First-principles data

Cd2HgO3 in Imm2, (010) surface plane, thickness t = 21.7 Å
functional: HISS+SOC
remark: doubtful: it includes the strain energy of another functional's geometry
surface energy: 0.83 J m⁻²

Hf4NbZn5 in P4/mmm, (101) surface plane, thickness t = 6.5 Å
functional: PBEsol
surface energy: 2.07 J m⁻²

strontium hexafluorogermanate (SrGeF6) in Fm-3m, (110) surface plane, thickness t = 11.9 Å
functional: r2SCAN
surface energy: 0.57 J m⁻²

Fe2NiPdPt2 in Cm, (010) surface plane, thickness t = 7.6 Å
functional: EAM (force field)
surface energy: 2.30 J m⁻²

CaCoRuSi2 in I-4m2, (100) surface plane, thickness t = 12.0 Å
functional: r2SCAN
surface energy: 2.02 J m⁻²

IrRhCoCu in P3m1, (11-20) surface, 6.6 Å film
functional: optB88-vdW
remark: doubtful: it includes the strain energy of another functional's geometry
surface energy: 2.79 J m⁻²

AuBaPd2 in R-3m, (11-20) surface plane, thickness t = 9.2 Å
functional: r2SCAN+SOC
surface energy: 0.95 J m⁻²

AuNb in Cmme, (100) surface plane, thickness t = 7.2 Å
functional: HSEsol+SOC
remark: doubtful: it includes the strain energy of another functional's geometry
surface energy: 2.11 J m⁻²

Mg3Sc3Y in P63/m, (0001) surface plane, thickness t = 5.2 Å
functional: PET-OMAD-S (machine-learned potential)
surface energy: 0.97 J m⁻²

barium nickel fluoride (BaNiF4) in Cmc21, (010) surface plane, thickness t = 14.4 Å
functional: PET-OMat-S (machine-learned potential)
surface energy: 0.30 J m⁻²

potassium trifluoroargentate(II) (KAgF3) in Pnma, (100) surface plane, thickness t = 6.2 Å
functional: r2SCAN+rVV10
surface energy: 0.38 J m⁻²

BaPt3 in R-3m, (11-20) surface plane, thickness t = 6.8 Å
functional: HSEsol+SOC
remark: doubtful: it includes the strain energy of another functional's geometry
surface energy: 1.50 J m⁻²

GaNiTa in P-62m, (10-10) surface plane, thickness t = 16.3 Å
functional: HSE06
remark: doubtful: it includes the strain energy of another functional's geometry
surface energy: 2.83 J m⁻²

MgSe2TeZn2 in Imm2, (100) surface plane, thickness t = 8.3 Å
functional: HSE06
surface energy: 0.30 J m⁻²

Sr2Mn2SnO8 in C2/m, (110) surface, 10.4 Å film
functional: r2SCAN
surface energy: 0.89 J m⁻²

Sc3Zr in P4/mmm, (110) surface plane, thickness t = 6.8 Å
functional: r2SCAN
surface energy: 1.31 J m⁻²

Ga4N3P in R3m, (11-20) surface plane, thickness t = 8.3 Å
functional: PBEsol
surface energy: 0.93 J m⁻²

Ba2CaFeO6 in Fm-3m, (110) surface plane, thickness t = 8.7 Å
functional: HSE06
remark: doubtful: it includes the strain energy of another functional's geometry
surface energy: 0.94 J m⁻²

W2MoCo3 in Pmm2, (110) surface, 8.5 Å film
functional: PET-OMat-S (machine-learned potential)
surface energy: 2.49 J m⁻²

AsRhTi in P-62m, (10-10) surface plane, thickness t = 11.1 Å
functional: PBEsol
surface energy: 2.17 J m⁻²

AlInZr2 in I-4m2, (100) surface plane, thickness t = 10.4 Å
functional: PET-OMat-S (machine-learned potential)
surface energy: 1.44 J m⁻²

NbRh in P4/mmm, (101) surface, 9.1 Å film
functional: r2SCAN+D3(BJ)
surface energy: 2.86 J m⁻²

Ag8Au3 in C2/m, (100) surface plane, thickness t = 8.7 Å
functional: r2SCAN
surface energy: 1.10 J m⁻²

Br2Cl4Cs2Hf in C2/m, (100) surface plane, thickness t = 12.7 Å
functional: HSE06
surface energy: 0.08 J m⁻²